Computed values

Within r²SCAN molecular dynamics, one impact of a neutral 25 eV Ar atom on SiO2(101) (α-cristobalite), 4.9 nm⁻² single silanols + 4.9 nm⁻² added HCl (θi = 0°, aimed at a spot 0.1 Å from the highest-lying Si atom, trajectory line 1.42 Å from Cl lying 2.3 Å above the top and 0.07 Å from H lying 0.8 Å above the top, T = 0 K, depth counted down from the host's highest atom, negative above it) (remark: one trajectory, not a mean) is found to have a r(projectile–nearest atom) at t = 33.9 fs of 1.92 Å, a r(projectile–nearest atom) at t = 41.4 fs of 1.77 Å, a r(projectile–nearest atom) at t = 87.5 fs of 2.59 Å, a r(projectile–nearest atom) at t = 161.7 fs of 2.52 Å, a r(projectile–nearest atom) at t = 304.7 fs of 3.23 Å and a r(projectile–nearest atom) at t = 443.7 fs of 2.88 Å.

Within r²SCAN molecular dynamics, one impact of a neutral 15 eV Ar atom on Cu(111) surface, bare before 9.1 Cl per nm² were added (0° incidence, aimed 0.1 Å from the midpoint of the widest opening between the uppermost atoms, line of flight 0.09 Å from a Cu atom lying 0.5 Å beneath the top and 1.39 Å from another Cu atom lying 2.5 Å beneath the top, T_slab = 0 K, depths below the topmost host atom (negative above)) (remark: one trajectory, not a mean) is found to have a r(projectile–nearest atom) at t = 1.3 fs of 3.74 Å, a r(projectile–nearest atom) at t = 8.9 fs of 3.36 Å, a r(projectile–nearest atom) at t = 16.6 fs of 2.71 Å, a r(projectile–nearest atom) at t = 24.3 fs of 2.06 Å, a r(projectile–nearest atom) at t = 34.9 fs of 1.49 Å and a r(projectile–nearest atom) at t = 60.2 fs of 3.02 Å.

Within r²SCAN molecular dynamics, one impact of a neutral 25 eV He atom on fluorinated (-111) surface of monoclinic HfO2 with 18.3 fluorine atoms per square nanometer (normally incident, aimed 1.14 Å from F at height 1.0 Å and 1.30 Å from Hf at depth 0.5 Å, substrate temperature 0 K, depths relative to the highest substrate atom, negative above it) (remark: one trajectory, not a mean) is found to have a r(projectile–nearest atom) at t = 312.8 fs of 1.68 Å.